Simulation summary

Q: What does DFT (PBEsol) give for the (100) facet of SrMgZnGe2 [I-4m2] (6.6 Å film)?
A: The surface energy is 0.94 J/m2.

Q: What does DFT (PBEsol) give for the (001) facet of K2IrO4 [C2/m] (17.4 Å film)?
A: The total magnetic moment per atom is 0.14 μ_B/atom.